We ran r2SCAN+rVV10 on Ge on Sb's site in AlSb (F-43m) and found that its Bader charge of the Ge atom (defect charge -1) is -2.22 e.
We ran r2SCAN+rVV10 on the reaction Ge (adatom) + Ga (top layer) → Ge (top layer) + Ga (adatom) (incorporation of an adatom) on GaN(11-20) surface without adsorbates (1.14 nm² surface cell) and found that its Bader charge of the Ge atom (as an adatom) is 0.41 e and its Bader charge of the Ge atom (in the top layer) is 1.31 e.
When a germanium substitutional on tungsten in 2H-WS2 is calculated with r2SCAN+rVV10 (remark: this charge state isn't settled), the Bader charge of the Ge atom (defect charge 0) is 1.27 e.
We ran r2SCAN meta-GGA on a germanium substitutional on zirconium in tetragonal ZrO2 and found that its Bader charge of the Ge atom (defect charge 0) is 2.47 e and its Bader charge of the Ge atom (defect charge -2) is 1.43 e.
When Ge on Si's site in 3C-SiC (F-43m) is calculated with r2SCAN meta-GGA, the Bader charge of the Ge atom (defect charge 0) is 1.52 e.
When free-standing 1T-HfS2 monolayer with Ge at the S site is calculated with HSE06 hybrid DFT (remark: such sites, shapes and spins missed their lab check), the Bader charge of the Ge atom (charge -2) is -1.16 e.
When a germanium substitutional on indium in monoclinic ordered In0.125Al0.875N (Cm, No. 8) (alloy with an ordered atomic arrangement) is calculated with r2SCAN meta-GGA, the Bader charge of the Ge atom (defect charge +1) is 2.05 e.
When Ge on S's site in 3R-MoS2 (R3m) (on the 3a site with 3 Mo neighbours at a mean 2.40 Å) is calculated with r2SCAN+rVV10, the Bader charge of the Ge atom (defect charge -1) is 0.05 e and the Bader charge of the Ge atom (defect charge -2) is 0.00 e.